First-principles data

We ran r²SCAN on KBaOsO4 (space group I4mm) and found that its largest local moment is 1.10 μ_B, its saturation magnetisation μ_0M_s is 0.00 T and its E(lowest non-FM order) − E(FM) is -180.7 meV per magnetic atom. When rhombohedral NiAlO2 (space group R-3m, No. 166) is calculated with r2SCAN+U (remark: the magnetic order is undecided), the largest local moment is 1.04 μ_B, the saturation magnetisation μ_0M_s is 0.30 T, the magnitude of the spin polarisation of the Fermi-level density of states is 100 % and the E(lowest non-FM order) − E(FM) is -1 meV per magnetic atom. When tetragonal TiCoH4 (space group I41/amd, No. 141) is calculated with r²SCAN, the largest local moment is 1.56 μ_B, the saturation magnetisation μ_0M_s is 0.00 T, the magnitude of the spin polarisation of the Fermi-level density of states is 0.0 % and the E(lowest non-FM order) − E(FM) is -113 meV per magnetic atom. When tavorite-type lithium vanadium fluorophosphate is calculated with r2SCAN+U (remark: the magnetic order is undecided), the largest local moment is 1.56 μ_B, the saturation magnetisation μ_0M_s is 0.27 T and the E(lowest non-FM order) − E(FM) is 0.0 meV per magnetic atom.